- C₂H₅N₃S₂ (P2₁, monoclinic): r2SCAN+rVV10 bulk modulus K 19 GPa
- La₂RhBr₂ (P3̄m1, trigonal): r2SCAN+D4 bulk modulus K 25 GPa
- MoGaGe (Fdd2, orthorhombic): r2SCAN bulk modulus K 173 GPa
- Tl₅Hg₂Te₅ (C2/m, monoclinic): r2SCAN+rVV10 bulk modulus K 27 GPa
- NdThCo₄ (Pmmm, orthorhombic): r2SCAN bulk modulus K 105 GPa
- Y₂Ge (P6̄2m, hexagonal): r2SCAN+rVV10 bulk modulus K 70 GPa
- potassium heptafluoroprotactinate(V) (C2/c, monoclinic): r2SCAN bulk modulus K 39 GPa
- Ho₂Be₂GeO₇ melilite: r2SCAN+rVV10 bulk modulus K 174 GPa
- Tb₂CF₂ (P3̄m1, trigonal): r2SCAN+D4 bulk modulus K 131 GPa
- SrCa₂CdO₄ (R3̄m, rhombohedral): r2SCAN bulk modulus K 116 GPa
- Al₆IrO₁₂ (R3̄, rhombohedral): r2SCAN bulk modulus K 240 GPa
- Ca₃Ga₂Si₃O₁₂ garnet: r2SCAN bulk modulus K 164 GPa